Calculated properties

Compound; Symmetry; System; Functional; Remark; Result
distorted cubic TaN(100), bare, with adsorbed WCl5; -; molecular adsorption, coverage 0.65 nm⁻²; r2SCAN+rVV10; "this method missed its lab check; the program warned about an electronic state; the thin slab distorts; the surface is metastable, as it has a lower form"; adsorption energy E_ads (negative = exothermic) -7.23 eV
aqueous cleavage of the Si-O bond of Si(OH)3-OH by HF with acetic acid; -; extra explicit H2O: 3, etchant: 1 mol/L, preassociated, mechanism: associative; ωB97M-V/SMD//B3LYP-D4; this method missed its lab check; "in vacuo electronic energy contribution to the free energy of activation at 25 °C -28.7 kJ mol⁻¹; ΔΔG‡_solv (continuum model, 25 °C) 11.8 kJ mol⁻¹; ΔZPE‡ at 25 °C 11.7 kJ mol⁻¹; thermal enthalpy contribution to ΔG‡ at 25 °C -3.1 kJ mol⁻¹; contribution of the entropy of activation to ΔG‡ at 25 °C (−TΔS‡) 57.2 kJ mol⁻¹"
o-Hf0.5Zr0.5O2 (Pca2₁, polar); -; zero external stress, one Hf16Zr16O64 SQS supercell, one domain, index 1 for the long axis and 3 for the polar axis, pointing along P relative to fluorite; r2SCAN meta-GGA; not checked against measurements; "e33 -1.37 C/m2; e31 -1.87 C/m2; e32 -1.66 C/m2; e15 -0.30 C/m2; e24 0.68 C/m2"
monoclinic ZrO2; P21/c; N on O's site next to Si on Zr's site, charge -1, on the O site with 4 Zr at 2.15 to 2.27 Å, atom: Si with 3 O at 1.66 to 1.69 Å and 1 N at 1.75 Å, part of the defect; r2SCAN ΔSCF; "such values missed their lab check; the frozen core may make Si's shifts 10 to 20% too large"; "Si 2p core-level shift with respect to Si_Zr in the 0 charge state -0.89 eV; initial-state contribution to the Si 2p core-level shift relative to substitutional Si on the Zr site in charge state 0 -0.71 eV; final-state screening term in ΔE_B(Si 2p) relative to Si_Zr(q = 0) -0.18 eV"
clean Si0.5Ge0.5(100) p(2x2) slab with tilted dimers; -; recoil ejection of Si from the surface, kick 50° from the outward normal at a random open azimuth to the Si atom, which has 3 Si-Ge bonds to the surface and lies 0.88 Å below the highest atom, 1.22 nm² cell at 0 K; r2SCAN meta-GGA; Bader's method divides the host's own bonds unreliably; "net atomic charge from Bader analysis of the Si atom about to be kicked 0.23 e; mean Bader charge ⟨q_Ge⟩ of its bonding partners before the recoil -0.16 e"
layered Ruddlesden-Popper perovskite Sr2TiO4; -; (001) film at +3% biaxial strain, space group Aea2; DFT (PBEsol); "not checked against measurements; functionals give different space groups"; "lowest Γ-point optical phonon frequency (28-atom cell, no LO-TO splitting) 60 cm⁻¹; highest optical phonon frequency at q = 0 (28-atom cell, no non-analytical correction) 752 cm⁻¹"
P-covered NiSi(111) surface with Ni/Si termination (atomic P adlayer); -; supercell area of 1.16 nm²; rev-vdW-DF2; not checked against measurements; "ΔE_f per adsorbate at 13.8 nm^-2 vs. PH3(g) and H2(g), mean -0.47 eV; ΔE_f per adsorbate at 15.5 nm^-2 vs. PH3(g) and H2(g), mean -0.28 eV"
4-layer stack of InSe in AbbA BccB CbbC BaaB stacking; -; bottom-up stacking notation, uppercase anions; HSE06-D3(BJ) on r2SCAN+rVV10 geometries; not checked against measurements; "dipole potential step (upper vacuum relative to lower vacuum) 1.0 mV; 2D electric polarization along the upward surface normal 0.009 pC/m"
one Pb atom on free-standing nanoporous graphene with a H-terminated one-ring pore (6 C atoms removed, 6 rim atoms each bonded to one H); -; -; r2SCAN+rVV10; not checked against measurements; out-of-plane migration barrier through the layer from the landing site 1.92 eV
the gas-phase dissociation TeH(SH)⁺ → TeH + SH⁺; -; -; ωB97M-V//ωB97X-D3(BJ); not checked against measurements; fragmentation energy at 0 K 4.04 eV
wurtzite ZnO; -; C_O defect, neutral defect with 2 unpaired electrons, concentration 1 × 10²⁰ cm⁻³, T = 300 K, RTA; HSE06 (partly with r2SCAN force constants) + T-matrix and Boltzmann transport; "the same calculation in r2SCAN missed its lab check; leaves out scattering by the defect's spin or reorientation; the change in the bonds probably reaches beyond the atoms calculated; from a small supercell, whose images affect the defect strongly"; "phonon frequency at 50% cumulative lattice thermal conductivity 2.5 THz; phonon MFP at 50% thermal conductivity accumulation 58 nm"
sapphire (Al2O3); -; W_i defect, charge +1, spin 1/2, about Ci symmetry, nucleus: W with 6 O at 2.13 to 2.15 Å and 2 Al at 2.28 Å, part of the defect and with the most spin; PBEsol on HSE06 geometries; "transition-metal guests' couplings missed their lab check; the orbital term is left out, and may be large; the isotropic part lacks core polarization"; ¹⁸³W anisotropic HFCC (A∥ − A_iso)/2 24.1 MHz